First-principles data

When monoclinic Zn3Mo2Ti4C3 (C2/c, No. 15) is calculated with r2SCAN meta-GGA, the nearest neighbours (Mo–C) is 2.03 Å, the nearest neighbours (Ti–C) is 2.09 Å and the nearest neighbours (Zn–Zn) is 2.71 Å.
We ran r2SCAN meta-GGA on tetragonal BiRh2Mg (I4/mmm, No. 139) and found that its elastic constant (C11) is 200 GPa, its elastic constant (C12) is 99.7 GPa, its elastic constant (C13) is 116 GPa, its elastic constant (C33) is 189 GPa, its elastic constant (C44) is 64.0 GPa and its elastic constant (C66) is 88.0 GPa.
When trigonal Ga2Zn2ScTh (P-3m1, No. 164) is calculated with r2SCAN meta-GGA, the states at Fermi level with spin-orbit coupling is 0.44 per eV per atom.
We ran r2SCAN meta-GGA on hexagonal FeTaB (P-62m, No. 189) and found that its states at the Fermi level is 0.39 per eV per atom.
When Ca5Al2Si2N8 (Pbcn) is calculated with r2SCAN meta-GGA, the hole mass (along b) is 0.74 m_e, the hole mass (along a) is 1.9 m_e and the hole mass (along c) is 7.6 m_e.
When cubic GaRhNiTi (F-43m, No. 216) is calculated with r2SCAN meta-GGA, the plasma frequency is 0.69 eV, the rms Fermi velocity is 1.44 ×10⁵ m/s and the resistivity times mean free path is 176 ×10⁻¹⁶ Ω m².
When monoclinic Pu2ScK3S6 (C2/m, No. 12) is calculated with r2SCAN+rVV10, the computed band gap is 0.89 eV.
We ran r2SCAN+rVV10 on monoclinic InHgTlF2 (P21/m, No. 11) and found that its volume is 22.2 Å³/atom.
When monoclinic LaLiCsCl5 (C2/c, No. 15) is calculated with r2SCAN+rVV10, the hole mass (at 4° from the normal to the bc plane) is 5.5 m_e and the hole mass (along b) is 19 m_e.
We ran r2SCAN+rVV10 on monoclinic ScK3Sb2Se6 (C2/m, No. 12) and found that its mean Bader charge (K) is 0.79 e, its mean Bader charge (Sc) is 1.81 e, its mean Bader charge (Sb) is 1.09 e and its mean Bader charge (Se) is -1.06 e.
We ran r2SCAN+rVV10 on Zr3TeBr7 (P3m1) and found that its distance to the next valence band of its spin is 0.00 eV.
We ran r2SCAN meta-GGA on rhombohedral GaCo2La (R-3m, No. 166) and found that its reflectance (450 nm) is 51 %, its reflectance (550 nm) is 56 %, its reflectance (633 nm) is 58 % and its reflectance (650 nm) is 59 %.
When rhombohedral Ca2TlNaI6 (R3, No. 146) is calculated with r2SCAN+rVV10, the mean Bader basin volume (Na) is 10.6 Å³, the mean Bader basin volume (Tl) is 33.7 Å³, the mean Bader basin volume (Ca) is 14.7 Å³ and the mean Bader basin volume (I) is 54.5 Å³.
We ran r2SCAN meta-GGA on Sc3Ru2IrAl3 (P-62m) and found that its shear modulus is 31.5 GPa, its Young's modulus is 87.9 GPa, its Poisson ratio is 0.39, its density is 6.65 g/cm³, its hydrostatic bulk modulus is 137 GPa and its universal anisotropy index is 1.2.
When tetragonal Pt2Y5As (I4/mcm, No. 140) is calculated with r2SCAN meta-GGA, the mean Bader basin volume (Y) is 17.9 Å³, the mean Bader basin volume (Pt) is 33.6 Å³ and the mean Bader basin volume (As) is 36.8 Å³.
We ran r2SCAN meta-GGA on tetragonal InAu5Sc4 (P4/mmm, No. 123) and found that its unscreened plasma energy of free electrons is 4.77 eV, its least unscreened plasma energy over polarisations is 4.24 eV, its lowest plasmon is 11.92 eV, its plasmonic quality −ε1/ε2 at 633 nm is 0.39, its sunlight absorbed by an opaque piece is 39 % and its daylight through a 10 nm film is 38 %.
When monoclinic CeLiO2 (P21/c, No. 14) is calculated with r2SCAN+U, the hole mass (along [101]) is 19 m_e.
When tetragonal BiCu2Y2 (P4/mbm, No. 127) is calculated with r2SCAN meta-GGA, the interband ε2 (0.5 eV) is 22, the interband ε2 (0.75 eV) is 35, the interband ε2 (1 eV) is 38, the interband ε2 (1.25 eV) is 35, the interband ε2 (1.5 eV) is 26 and the interband ε2 (2 eV) is 21.
When β-Zn2SeO3Cl2 is calculated with r2SCAN+rVV10, the computed band gap is 4.60 eV.
We ran r2SCAN+rVV10 on tetragonal NpFr2S4 (I4/mmm, No. 139) and found that its electron mass (in the ab plane) is 2.9 m_e.
When orthorhombic Al7Cu5Sr (Imm2, No. 44) is calculated with r2SCAN meta-GGA, the states at the Fermi level per eV per atom of its element (Sr 4d) is 0.39, the states at the Fermi level per eV per atom of its element (Cu 3d) is 0.073 and the states at the Fermi level per eV per atom of its element (Al 3p) is 0.23.
When WPd6Zn (P4/mmm) is calculated with r2SCAN meta-GGA, the field gradient Vzz (W) is 5.95 ×10²¹ V/m², the field gradient's asymmetry (W) is 0.00, the field gradient Vzz (Zn) is 1.07 ×10²¹ V/m², the field gradient's asymmetry (Zn) is 0.00, the quadrupole coupling size (Zn) is 3.16 MHz and the highest NQR line (Zn) is 0.947 MHz.
When 189Os Mössbauer spectroscopy of monoclinic OsF5 (P21/c, No. 14) is calculated with r2SCAN+rVV10, the mean isomer shift against a source of ¹⁸⁹Ir is 0.34 mm/s.
We ran r2SCAN+U on tetragonal NpLi2Cl6 (P42/mnm, No. 136) and found that its mean Bader basin volume (Li) is 3.8 Å³, its mean Bader basin volume (Np) is 18.4 Å³ and its mean Bader basin volume (Cl) is 32.1 Å³.
We ran r2SCAN+rVV10 on tetragonal AuGdTe2 (P-421m, No. 113) and found that its mean electron mass is 0.28 m_e.
When orthorhombic InLa (Cmcm, No. 63) is calculated with r2SCAN meta-GGA, the electrons per atom (filled shells, La 5d) is 1.9, the band centre from the Fermi level (filled shells, La 5d) is -1.40 eV, the electrons per atom (filled shells, La 4f) is 0.1, the band centre from the Fermi level (filled shells, La 4f) is -0.89 eV, the electrons per atom (filled shells, In 5s) is 1.1 and the band centre from the Fermi level (filled shells, In 5s) is -5.31 eV.
When tetragonal MoNb8 (I4/mmm, No. 139) is calculated with r2SCAN meta-GGA, the interband ε2 (3 eV) is 19 and the interband ε2 (5 eV) is 21.
We ran r2SCAN+rVV10 on trigonal InTmPbBr6 (P-31c, No. 163) and found that its energy of formation is -1.43 eV/atom.
When monoclinic ErNaK2Cl6 (P21/c, No. 14) is calculated with HSE06 hybrid DFT (remark: 4f levels left out), the computed band gap is 7.10 eV.
When orthorhombic SnPbMg2K4 (Amm2, No. 38) is calculated with r2SCAN meta-GGA, the mean electron mass is 0.22 m_e.
When tetragonal Ag4Sc5Y (P4/mmm, No. 123) is calculated with r2SCAN meta-GGA (remark: metallic, and in good metals electrons carry most of the heat), the bulk over shear modulus is 2.25, the longitudinal sound speed is 4.50 km/s, the transverse sound speed is 2.38 km/s, the mean sound speed is 2.66 km/s, the Debye temperature is 284 K and the minimum lattice thermal conductivity is 0.66 W/(m K).
When trigonal ZrTlNaF6 (P-31c, No. 163) is calculated with r2SCAN meta-GGA, the mean Bader charge (Na) is 0.91 e, the mean Bader charge (Tl) is 0.93 e, the mean Bader charge (Zr) is 2.86 e and the mean Bader charge (F) is -0.78 e.